Calculations on RaCaGe in P4/nmm, No. 129 with r²SCAN shifted to the HSE06 gap yield a calculated onset above band gap of 0.01 eV, an onset of direct absorption at 10 per μm of 1.48 eV, a direct absorption at 589 nm of 42 per μm and an efficiency of an ideal solar cell 0.5 μm thick by direct absorption of 13.6 %. With r²SCAN shifted to the HSE06 gap, we obtain for Ba2CaAmO6 in P21/c, No. 14 a calculated onset above band gap of 0.02 eV, an onset of direct absorption at 10 per μm of 2.49 eV, a direct absorption at 589 nm of 0.00 per μm and an efficiency of an ideal solar cell 0.5 μm thick by direct absorption of 9.5 %.